Calculated properties

At the r2SCAN level, Pb₂Rh₃S₂ (R3̄m, #166) shows an energy of formation of -0.5 eV/atom.

At the r2SCAN level, cotunnite-type O₂Ti shows an energy of formation of -3.1 eV/atom. As measured, O2Ti (O2Ti type) has a formation enthalpy of -945 kJ/mol.

At the r2SCAN level, Sc6FeCu5 (Immm) shows an energy of formation of -0.2 eV/atom.

At the r2SCAN+U level, FO₇U₃ (Amm2, #38) shows an energy of formation of -3.5 eV/atom.

At the r2SCAN level, BaBiHg₂ (Pnma, #62) shows an energy of formation of -0.5 eV/atom.

According to HSE06, MgSiAsP (I212121) has an energy of formation of -0.4 eV/atom.

At the r2SCAN+rVV10 level, Cd₄Se₆Si (Cc, #9) shows an energy of formation of -0.7 eV/atom.

According to r2SCAN+rVV10, InLa₃Se₆ (Cmc2₁, #36) has an energy of formation of -1.9 eV/atom.

According to r2SCAN, B₂Pt₅ (C2/c, #15) has an energy of formation of -0.2 eV/atom.

According to r2SCAN, antiperovskite BrNa₃O has an energy of formation of -1.6 eV/atom.

At the r2SCAN level, Mo₂Nb₇ (Immm, #71) shows an energy of formation of -0.1 eV/atom.

According to r2SCAN, Tm2Ru (I4/mcm) has an energy of formation of -0.4 eV/atom.

At the r2SCAN+rVV10 level, CoTb₆Te₂ (Pmc2₁, #26) (without spin polarization) shows an energy of formation of -0.8 eV/atom.

According to r2SCAN, sanbornite (BaO₅Si₂) has an energy of formation of -3.2 eV/atom. Measurements on BaO5Si2 (Pnma) find a formation enthalpy of -2553.1 kJ/mol, or -3.3076 eV/atom (298 K).

At the HSE06 level, M'-type GdO₄Ta shows an energy of formation of -3.3 eV/atom.

According to r2SCAN+D3, ZrOTe (P4/nmm) has an energy of formation of -2.4 eV/atom.

According to r2SCAN, Sr3SiO5 (P4/ncc) has an energy of formation of -3.2 eV/atom.

At the r2SCAN level, MoTa₄ (I4/mmm, #139) shows an energy of formation of -0.1 eV/atom.

According to r2SCAN+rVV10, CuNb2Te4 (Pm) has an energy of formation of -0.5 eV/atom.

According to r2SCAN+rVV10, half-Heusler FeNbSb has an energy of formation of -0.3 eV/atom.

At the r2SCAN level, BaLiSb (P6₃/mmc, #194) shows an energy of formation of -1.1 eV/atom.

According to r2SCAN, CuGeNb (Pnma, #62) has an energy of formation of -0.3 eV/atom.

At the PBEsol level, In₂MgTi (P4/mmm, #123) shows an energy of formation of -0.2 eV/atom.

At the r2SCAN level, Y2NiAlGe5 (Amm2) shows an energy of formation of -0.6 eV/atom.

At the r2SCAN level, Bi₃Ca₄Gd (P3̄1m, #162) shows an energy of formation of -1.0 eV/atom.

At the r2SCAN level, Ca₄Ge₃Ni₄ (Cmcm, #63) shows an energy of formation of -0.5 eV/atom.

According to r2SCAN, LaOSe₂Ti (C2/m, #12) has an energy of formation of -2.4 eV/atom.

According to r2SCAN, ordered CdSe₀.₇₅S₀.₂₅ (R3m, #160) has an energy of formation of -0.8 eV/atom.

At the r2SCAN level, LiSr3TaO6 (R-3c) shows an energy of formation of -3.1 eV/atom.

According to r2SCAN+rVV10, AsScTe (Pnma, #62) has an energy of formation of -1.1 eV/atom.

At the optB86b-vdW level, cotunnite-type BaI₂ shows an energy of formation of -1.9 eV/atom. Experimentally, it has a formation enthalpy of -610 kJ/mol (293 K).

At the r2SCAN level, CuO₂Pd (Pmna, #53) shows an energy of formation of -0.7 eV/atom.